Calculated properties

[ωB97M-V//r2SCAN+rVV10] WO₂Cl₂ on the (101) face of low-cristobalite SiO₂ bearing 4.9 single silanol groups per nm², undissociated, 0.61 molecules/nm² (remark: the same calculation in r2SCAN+rVV10 missed its lab check): adsorption energy (negative if bound) = -0.90 eV
[CCSD(T)//PBE0-D3(BJ)] gas-phase reaction SiH3(OEt) → SiH2(OEt) + H: bond dissociation enthalpy at 298 K = 387.9 kJ/mol
[r2SCAN+rVV10//rev-vdW-DF2] reaction Ni(CH2CHCH2)(Cp)* → Ni(Cp)* + CH2CHCH2* on Al/Ni-terminated NiAl(110) precovered with 12.8 Al per nm², 0.94 nm² of surface per periodic cell (remark: the same calculation in rev-vdW-DF2 missed its lab check on clean surfaces' barriers; DFT didn't follow the whole path; it binds differently on the clean surface; the clean surface's value is doubtful): energy of the transition state less that on the clean surface, both relative to the gas = -0.78 eV
[hybrid DFT (HSE06)] orthorhombic Tl₅Y₃ (space group Cmcm), after r2SCAN structural relaxation, unit cell with b < a < c: mean Fermi velocity = 5.73 ×10⁵ m/s
[DFT (r2SCAN)] amorphous In-Ga-Zn-O (In:Ga:Zn = 1:3:2), Ga atom (with a share of the trapped electrons; neighbours O at 1.88, 1.89 and 1.95 Å; nearest metal Ga at 2.57 Å; 1.76 Å from the defect) at an O vacancy (charge 0; the missing O was bonded to 2 Ga and 1 Zn; nearest metals Ga at 1.5 Å, Ga at 1.8 Å, Zn at 2.7 Å, Ga at 3.4 Å and Zn at 3.5 Å) (remark: not checked against measurements; a learned potential made the glass; with the core hole its sign may differ): initial-state Ga 1s binding-energy shift (relative to its element's mean in the defect-free film) = 0.05 eV, initial-state Ga 1s binding-energy shift (relative to the same atom without the defect) = 0.43 eV
[ωB97M-V//ωB97X-D3(BJ)] the gas-phase protolysis ScCl3 + CH3OH → Sc(CH3O)Cl2 + HCl (remark: this method missed its lab check on transition metals' reaction enthalpies): reaction enthalpy at 298 K = 9.0 kJ/mol, Gibbs energy of reaction at 100 °C and 1 bar = 6.0 kJ/mol, Gibbs energy of reaction at 200 °C and 1 bar = 5.6 kJ/mol, Gibbs energy of reaction at 300 °C and 1 bar = 5.2 kJ/mol, Gibbs energy of reaction at 400 °C and 1 bar = 4.8 kJ/mol
[r2SCAN+rVV10] freestanding (100)-oriented ZrO₂ thin film 6 cation layers thick, cut from the ferroelectric orthorhombic Pca2_1 phase, polar axis [001], NH₃-covered surfaces (2 NH₃/26 Å² each) (remark: not checked against measurements): mean bond length of NH3 bound to 1 cation (at the surface) = 2.49 Å, mean Bader charge of NH3 bound to 1 cation (at the surface) = 0.01 e, mean bond length of O bound to 2 cations (at the surface) = 2.05 Å, mean Bader charge of O bound to 2 cations (at the surface) = -1.31 e, mean bond length of O bound to 3 cations (at the surface) = 2.12 Å, mean Bader charge of O bound to 3 cations (at the surface) = -1.33 e
[r2SCAN+rVV10] freestanding (111)-oriented HfO₂ thin film 5 cation layers thick, cut from the ferroelectric orthorhombic Pca2_1 phase, polar axis [001], coverage of 1 H₂O per 45 Å² on each face, with 1 H⁺ per 45 Å² shifted from the positive face to the negative face (remark: not checked against measurements): mean bond length of OH bound to 2 cations (at the polarization's negative face) = 2.14 Å, mean Bader charge of OH bound to 2 cations (at the polarization's negative face) = -0.69 e
[ωB97M-V//ωB97X-D3(BJ)] the gas-phase dissociation Zr(OMe)4(CO)⁻ → Zr(OMe)4⁻ + CO (remark: not checked against measurements): dissociation energy at 0 K = 0.96 eV
[r2SCAN + Boltzmann transport with a constant mean free path] pyrite-type RhSe2 (space group Pa-3), r2SCAN structure (remark: this method missed its lab check): apparent carrier density from the size of the mean Hall coefficient at 295 K = 2.76 ×10²² cm⁻³, Hall mobility at 295 K per nm of mean free path = 1.87 cm²/(V s)
[DFT (r2SCAN)] amorphous InGaZnO₄ quenched at 3 K/ps, O atom (bonded to 3 In and 1 Ga; to 2 In and 1 Ga without the defect; 2.57 Å from the defect) at interstitial H (charge -1; as a hydroxyl; nearest metals Ga at 2.4 Å, Zn at 2.5 Å, Zn at 2.6 Å, In at 2.7 Å and In at 2.8 Å) (remark: not checked against measurements; a learned potential made the glass; metals trap two of the electrons, and in HSE06 such forms are almost never as stable as charge +1; includes a lasting rearrangement of the glass; without the cell's charged background, about 0.2 eV higher per unit of positive charge; with the core hole its sign may differ): initial-state O 1s binding-energy shift (relative to its element's mean in the defect-free film) = 0.14 eV, initial-state O 1s binding-energy shift (relative to the same atom without the defect) = 0.09 eV
[DFT (r2SCAN)] amorphous In-Zn oxide (In:Zn = 1:1), O atom (bonded to 1 In and 3 Zn; 2.56 Å from the defect) at interstitial H (charge +1; as a hydroxyl; nearest metals Zn at 2.4 Å, In at 2.5 Å, Zn at 2.6 Å, In at 2.7 Å and Zn at 2.7 Å) (remark: such values missed their lab check; a learned potential made the glass; includes a lasting rearrangement of the glass): quadrupole coupling C_Q of ¹⁷O = -2.65 MHz, field-gradient asymmetry η = 0.30
[HSE06 on r2SCAN geometries] amorphous In-Ga-Zn oxide (In:Ga:Zn = 1:1:4), O atom (bonded to 4 Zn; 2.93 Å from the defect) at interstitial H (charge -1; as H on metal; nearest metals Zn at 1.7 Å, Zn at 1.8 Å, Zn at 2.2 Å, Zn at 2.7 Å and Zn at 2.9 Å) (remark: such values missed their lab check; a learned potential made the glass; usually not the lowest form at this charge): quadrupole coupling C_Q of ¹⁷O = 3.76 MHz
[r2SCAN+rVV10] wurtzite-type Al₀.₈₃Sc₀.₁₇N with gadolinium substituted on 2.08% of the cation sites, σ = 0, single SQS configuration, Al₃₉Sc₈GdN₄₈: effective coordination number of N = 3.8, mean bond length of N = 1.921 Å
[optB88-vdW//rev-vdW-DF2] Ti₅Si₃(0001) slab with Si/Ti termination and a CHC adsorbate layer, 1.44 nm² of surface per periodic cell (remark: not checked against measurements; the surface itself rearranges; a forced packing, past saturation; its magnetic state may differ from rev-vdW-DF2's; the program warned about an electronic state): mean formation energy per adsorbate (9.0 per nm², against CH4(g) and H2(g)) = 3.05 eV
[optB88-vdW//r2SCAN+rVV10] clean TiN(100) surface, full inhibitor layer of 1,2,4-triazole (bound by triazole → C2H2N3* + ½ H2), 1.78 nm² periodic slab, molecular surface concentration 5.6 nm⁻² (remark: r2SCAN+rVV10 missed its lab check on layers' densities and losses): mean reaction energy per molecule = -1.83 eV, reaction energy of putting back the most weakly held molecule = -1.48 eV
[transition-state theory on optB88-vdW//r2SCAN+rVV10] clean (0001) facet of Ru, reaction HfCl4 → HfCl3* + Cl* at a full inhibitor layer of N,N-dimethylaniline (bound by PhNMe2 → C8H10N* + ½ H2; 1.9 per nm²), less one molecule per cell,, A = 1.57 nm², P = 10 Pa (remark: not checked against measurements; from a constrained structure, not a true saddle; with estimated vibrations): Arrhenius activation energy of the reaction from the adsorbed state (250 °C) = 0.14 eV, log10 of the rate constant of the reaction from the adsorbed state in s⁻¹ (250 °C) = 11.8, log10 of the reverse rate constant in s⁻¹ (250 °C) = 12.6, log10 of the forward rate per site in s⁻¹, ignoring the reverse reaction (250 °C) = 4.1
[rev-vdW-DF2] CHCHCHCHCHCH₂CHC adsorbate on the aluminum-terminated (001) face of θ-CuAl₂: shortest bond from adsorbate C to surface Al = 1.99 Å, longest C-C bond length within the adsorbate = 1.54 Å
[ωB97M-V/SMD//B3LYP-D4] the intermediate in the aqueous cleavage of the Si-O bond of Si(CH3)2F-OSiH3 (a cluster model of a low-k organosilicate) by OH⁻, 3 further explicit waters, etchant at 1 mol/L, associative path; at this point: adduct: Si-O Wiberg bond order (bond to the leaving group) = 0.47, intrinsic atomic orbital charge on the central Si = 1.69 e, intrinsic atomic orbital charge on the leaving O = -1.03 e
[r2SCAN + transition-state theory with r2SCAN vibrations] PtAl2 (space group Fm-3m), 0.2 at.% excess Al (remark: this method missed its lab check on diffusion in compounds; a lower path may exist): Arrhenius activation energy at 300 °C of the net-transport (not tracer) diffusivity of Pt = 3.90 eV, log10 of the net-transport (not tracer) diffusivity of Pt in cm²/s at 100 °C = -49.6, log10 of the net-transport (not tracer) diffusivity of Pt in cm²/s at 300 °C = -34.3, log10 of the net-transport (not tracer) diffusivity of Pt in cm²/s at 400 °C = -29.0, prefactor of the net-transport (not tracer) diffusivity of Pt = 1 cm²/s, activation volume of the net-transport (not tracer) diffusivity of Pt = -0.51 atomic volumes
[rev-vdW-DF2 with HSE06 band edges] zinc blende cadmium sulfide, As(Cd), atoms exchanged with reservoirs of the pure elements (remark: not checked against measurements): formation energy with Fermi level in mid gap = 1.75 eV, most stable charge with Fermi level in mid gap = 1 e
[DFT (r2SCAN)] interstitial hydrogen in amorphous gallium zinc oxide (Ga:Zn = 1:5), q = -1, H attached to an O that binds Ga at 1.91 Å, Zn at 2.02 Å and Zn at 2.21 Å, with the second-nearest O 1.59 Å from H (remark: a learned potential made the glass; this method's wavenumbers just missed their lab check): harmonic O-H stretch wavenumber = 2732 cm-1, O-H bond length = 1.015 Å, Bader charge of H = 0.62 e
[PBE0-D3(BJ)//ωB97X-D3(BJ)] an intermediate of the gas-phase ligand exchange ZnCl2 + BH3 → ZnHCl + BH2Cl, singlet, with both the old and the new bonds (remark: not checked against measurements): enthalpy at 298 K relative to the separated reactants = -72.3 kJ/mol
[r2SCAN+rVV10] Y/F co-substituted polar orthorhombic ZrO₂, Y at 3.12% of the cation sublattice and F at 1.56% of the anion sublattice, σ = 0, single SQS configuration, Zr₃₁YO₆₃F: effective coordination number of Y = 6.9, mean bond length of Y = 2.250 Å, effective coordination number of Zr = 6.7, mean bond length of Zr = 2.147 Å, effective coordination number of O = 3.4, mean bond length of O = 2.147 Å
[ωB97M-V/SMD//B3LYP-D4] aqueous cleavage of the Si-N bond of Si(OSi(OH)3)(OH)2-NHSiH3 (a cluster model of nitride with silica on it) by water, pure water, 3 explicit water molecules added, via the associative pathway (remark: this method missed its lab check): Gibbs energy of the reactant complex relative to the separated reactants (25 °C) = 3.2 kJ/mol, Gibbs energy of the first transition state relative to the separated reactants (Si-O forms, 25 °C) = 74.3 kJ/mol, Gibbs energy of the first intermediate relative to the separated reactants (adduct, 25 °C) = 68.8 kJ/mol, Gibbs energy of the second intermediate relative to the separated reactants (adduct, 25 °C) = 18.7 kJ/mol, Gibbs energy of the third transition state relative to the separated reactants (Si-N breaks, 25 °C) = 20.1 kJ/mol, Gibbs energy of the product complex relative to the separated reactants (25 °C) = -24.5 kJ/mol
[DFT (r2SCAN)] O vacancy with added Cl near the amorphous SiO₂/amorphous InGaZnO₄ interface (model 2), depth in a-InGaZnO₄ = 1.2 Å, relative to interface 1 (remark: one site in one model; not checked against measurements): binding energy (positive if bound) relative to a free Cl atom (charge +1 before and after) = 4.29 eV
[r2SCAN-D4//ωB97X-D3(BJ)] the gas-phase dissociative ionization e⁻ + SiCl2(PH3) → SiCl2⁺ + PH3 + 2 e⁻ (remark: not checked against measurements): thermochemical threshold energy at 0 K = 9.74 eV
[r2SCAN+rVV10] monoclinic (P21/c) HfO2 with Gd on 6.25% of the cation sites, Si on 3.12% of the cation sites and compensating vacancies on 1.56% of the O sites, stress-free, one quasi-random Hf29Gd2SiO63 cell: effective coordination number of O = 3.2, mean bond length of O = 2.097 Å
[hybrid DFT (HSE06)] Si dangling bond backed by two O and one Si near the SiO₂/Si(001) interface (model 2), 0.9 Å into the amorphous SiO2 from interface 1, total charge 0, reaction: Si-H + HCl → Si-Cl + H2 (remark: one path at one site in one model; not checked against measurements): forward barrier = 1.54 eV, reverse barrier = 1.43 eV, reaction energy (final less initial state) = 0.11 eV
[hybrid DFT (HSE06)] oxygen vacancy near the a-ZrO₂/a-Al₂O₃ interface, 4.2 Å deep in the a-ZrO₂ layer measured from interface 1, bonded to 3 Zr (remark: one site in one model): net spin moment (charge state -1) = 1 μB, shortest distance across the vacancy, Zr-Zr (charge state -1) = 3.56 Å, largest Hirshfeld spin of one atom, on Zr (charge state -1) = 0.53 μB
[rev-vdW-DF2 on r2SCAN+rVV10 geometries] silicon-rich amorphous SiN:H containing 13 at.% hydrogen (modeled as Si₅₂N₅₆H₁₆), reaction Si-H + H2O → Si-OH + H2 of one molecule with one Si-H bond, one typical site, r(Si–H) = 1.48 Å, CN of attacked Si = 1 H + 3 N, CN of leaving H = 1 Si (remark: barely checked against measurements; the glass is a bond-switching model; probably about 0.2 eV too low, to judge by coupled cluster on molecules): transition-state energy (relative to the free gas and the empty glass) = 1.24 eV, activation barrier (from the molecule's lowest state beside the bond) = 1.75 eV
[transition-state theory on PBE0-D3(BJ)] the gas-phase reaction Si(NEtMe)4 → Si(NHMe)(NEtMe)3 + C2H4 (remark: not checked against measurements): log10 of the high-pressure rate constant in s⁻¹ (200 °C) = -18.6, log10 of the high-pressure rate constant in s⁻¹ (300 °C) = -13.0, log10 of the high-pressure rate constant in s⁻¹ (400 °C) = -9.1